First-principles data

Compound, Symmetry, Method, Result
MnPdC, #160, r²SCAN, total magnetic moment per atom 0.00 Bohr magnetons per atom
K3Mn2Sn2, P6/mmm, r²SCAN, ΔE_f 0.25 eV atom⁻¹
Be2MnO3, #36, r²SCAN+U, ΔE_f -2.65 eV atom⁻¹
Ra2FeMoO6, #187, r²SCAN, ΔE_f -2.43 eV atom⁻¹